First-principles data

B at the Σ11 (332)[1-10] symmetric tilt grain boundary in bcc W, one solute atom per 0.94 nm² by RPBE (remark: the same calculation in r2SCAN missed its lab check) → energy change on moving the solute from an interstitial site in bulk W to the most stable segregation site -2.74 eV
H at the coincidence-site interface joining W(001) to TiN(001), one solute atom per 0.80 nm², with TiN strained -0.2% and -0.2% to fit a 8:9 surface-cell match at 45° rotation by RPBE (remark: not checked against measurements; an idealized interface, with no sites tried inside the TiN) → energy change on moving the solute from an interstitial site in bulk W to the most stable segregation site -1.14 eV